Task: estimate the r2SCAN+rVV10 shifted to the HSE06 gap result for Zn2PAt [I-42d].
Answer: long-wavelength refractive index 2.68, electronic contribution to the dielectric constant 7.18, index of refraction n for 589 nm light 2.96, zero-frequency electronic birefringence Δn(0) 0.057, birefringence at 589 nm 0.111 and direct-transition absorption onset at α = 1 × 10⁴ cm⁻¹ 2.24 eV